DFT results

- β-copper monoiodide (space group #164), nanosheet, 2-layer: rVV10 computed smallest direct gap 1.610 eV [measured: bulk CuI (γ, zincblende, F-43m): band gap = 3.12 eV (0 K, direct)]
- Ba1 La1 N1 O1 (space group #26), neutral missing oxygen atom, pure-element reservoirs, 32-atom supercell: PBEsol formation energy 5.75 eV